orthorhombic Ag2SiSe3 (space group Imm2, No. 44)
functional: r2SCAN-L
density of states within about 0.2 eV of the Fermi energy: 0.048 states/eV per atom

cubic YHfPtPd (space group F-43m, No. 216)
functional: MS2
density of states within about 0.2 eV of the Fermi energy: 0.804 states/eV per atom
mean Fermi velocity ⟨v_F⟩: 4.845 10⁵ m/s

Cr3Si-type Ti3Pt, biaxially strained by -1% in the (111) plane
functional: DFT (PBEsol)
density of states within about 0.2 eV of the Fermi energy: 1.195 states/eV per atom
elastic strain energy: 2.285 meV/atom
average in-plane normal stress (+ tensile, − compressive): -2.535 GPa

tetragonal titanium diselenide (space group I41/amd, No. 141)
functional: vdW-DF-cx
density of states within about 0.2 eV of the Fermi energy: 0.440 states/eV per atom

orthorhombic Sr3Ga4 (space group Immm, No. 71)
functional: DFT (PBEsol)
density of states within about 0.2 eV of the Fermi energy: 0.679 states/eV per atom
Hill shear modulus: 23.03 GPa
Young's modulus (Voigt–Reuss–Hill average): 57.18 GPa
Voigt-Reuss-Hill Poisson ratio ν_VRH: 0.241
longitudinal sound velocity v_l (polycrystalline): 3.832 km s⁻¹
transverse elastic wave velocity in the polycrystal: 2.238 km s⁻¹

Ru2Ti2CN (space group Pm)
functional: HSE06 hybrid DFT
density of states within about 0.2 eV of the Fermi energy: 0.445 states/eV per atom

monoclinic Mg2CoZn2Hg (space group C2/m, No. 12)
functional: DFT (PBEsol)
density of states within about 0.2 eV of the Fermi energy: 0.505 states/eV per atom
Hill shear modulus: 46.76 GPa
Young's modulus (Voigt–Reuss–Hill average): 120.1 GPa
Voigt-Reuss-Hill Poisson ratio ν_VRH: 0.284
longitudinal sound velocity v_l (polycrystalline): 4.531 km s⁻¹
transverse elastic wave velocity in the polycrystal: 2.489 km s⁻¹

WPtRu (space group P4/nmm)
functional: optB88-vdW+SOC
density of states within about 0.2 eV of the Fermi energy: 0.612 states/eV per atom

tetragonal Ti3MoNi2 (space group P4/mmm, No. 123)
functional: r2SCAN+rVV10
density of states within about 0.2 eV of the Fermi energy: 1.067 states/eV per atom

monoclinic VNi5 (space group C2/m, No. 12), +1.5% strain along the [001] axis, no transverse cell relaxation
functional: r2SCAN+rVV10
density of states within about 0.2 eV of the Fermi energy: 0.998 states/eV per atom
elastic strain energy: 2.892 meV/atom
uniaxial stress (tension positive): 5.634 GPa

ScSb (space group P63/mmc)
functional: DFT-LDA
density of states within about 0.2 eV of the Fermi energy: 0.251 states/eV per atom
mean Fermi velocity ⟨v_F⟩: 5.106 10⁵ m/s

hexagonal HfAgGa (space group P-6m2, No. 187)
functional: rev-vdW-DF2
density of states within about 0.2 eV of the Fermi energy: 0.549 states/eV per atom
mean Fermi velocity ⟨v_F⟩: 4.546 10⁵ m/s
Hill shear modulus: 57.12 GPa
Young's modulus (Voigt–Reuss–Hill average): 147.6 GPa
elastic stiffness constant C11: 205.5 GPa
elastic stiffness constant C12: 86.66 GPa

rhombohedral BaMgCu2 (space group R3m, No. 160)
functional: r2SCAN+D3(BJ)
density of states within about 0.2 eV of the Fermi energy: 0.544 states/eV per atom
mean Fermi velocity ⟨v_F⟩: 4.861 10⁵ m/s

Hf2TaSe4Te2 (space group P3m1), -0.5% uniaxial strain along [1-100]
functional: rVV10
density of states within about 0.2 eV of the Fermi energy: 0.402 states/eV per atom
elastic strain energy: 0.153 meV/atom
uniaxial stress (tension positive): -0.389 GPa

Rh2CuGe (space group Fm-3m)
functional: r2SCAN meta-GGA
density of states within about 0.2 eV of the Fermi energy: 0.367 states/eV per atom
mean Fermi velocity ⟨v_F⟩: 5.422 10⁵ m/s

trigonal lithium monosilicide (space group P3m1, No. 156)
functional: DFT-LDA
density of states within about 0.2 eV of the Fermi energy: 0.110 states/eV per atom

trigonal SnPtS2Te2 (space group P3m1, No. 156)
functional: rev-vdW-DF2
density of states within about 0.2 eV of the Fermi energy: 0.392 states/eV per atom

CrB-type VB (space group Cmcm), -2.4% uniaxial strain along [010], other dimensions held
functional: r2SCAN meta-GGA
density of states within about 0.2 eV of the Fermi energy: 0.275 states/eV per atom
mean Fermi velocity ⟨v_F⟩: 4.095 10⁵ m/s
elastic strain energy: 11.63 meV/atom
uniaxial stress (tension positive): -17.87 GPa

hexagonal ScZr3 (space group P-6m2, No. 187), fixed YZr3 cell
functional: r2SCAN meta-GGA
density of states within about 0.2 eV of the Fermi energy: 1.077 states/eV per atom
mean Fermi velocity ⟨v_F⟩: 2.349 10⁵ m/s
ħω_p (directional average): 2.697 eV
unscreened plasma energy in the basal plane: 3.011 eV
c-axis Drude plasma frequency: 1.919 eV
directionally averaged resistivity–mean free path product: 20.44 10⁻¹⁶ Ω m²

tetragonal MgY2ScC (space group P4/mmm, No. 123)
functional: WC
density of states within about 0.2 eV of the Fermi energy: 1.030 states/eV per atom

InCu (space group P63/mmc), at 5 GPa
functional: DFT (PBEsol)
density of states within about 0.2 eV of the Fermi energy: 0.428 states/eV per atom
mean Fermi velocity ⟨v_F⟩: 10.40 10⁵ m/s

CaZr2Ir2 (space group I4/mmm), -3% biaxial strain in the (001) plane
functional: rev-vdW-DF2
density of states within about 0.2 eV of the Fermi energy: 0.644 states/eV per atom
elastic strain energy: 20.66 meV/atom
average in-plane normal stress (+ tensile, − compressive): -5.203 GPa

trigonal Y3Sb2Te (space group P-3m1, No. 164)
functional: DFT (PBEsol)
density of states within about 0.2 eV of the Fermi energy: 0.300 states/eV per atom
Hill shear modulus: 38.01 GPa
Young's modulus (Voigt–Reuss–Hill average): 95.47 GPa
elastic stiffness constant C11: 113.8 GPa
elastic stiffness constant C12: 33.28 GPa
elastic stiffness constant C13: 49.31 GPa

trigonal Cu2HfAs2 (space group P-3m1, No. 164)
functional: SG4
density of states within about 0.2 eV of the Fermi energy: 0.153 states/eV per atom